DFT results

Within HSE, a tellurium-vacancy complex in Si (charge +1, spin 1/2, about Cs symmetry, nucleus: Si with 4 Si at 2.35 to 2.36 Å, 5.9 Å from the atom with the most spin) (remark: the isotropic part lacks core polarization) is found to have a principal ²⁹Si hyperfine value (smallest in size) of -8.28 MHz, a principal ²⁹Si hyperfine value (middle in size) of -8.63 MHz and a principal ²⁹Si hyperfine value (largest in size) of -14.1 MHz.